Computed values

1. InTlKF7 (space group Amm2): HSE06 average distance from In to its 7 nearest neighbors 2.147 Å
2. NaCd4P3 (space group R-3m), (11-20) surface, 4.3 Å film: TM conduction band minimum below the vacuum level 2.77 eV
3. BiInSc4N2 (space group Amm2): HSE06 theoretical band gap E_g 0.00 eV
4. Ga4NP2As (space group Pm), S substituting for N, 1 in 4: r2SCAN substitution energy -1.07 eV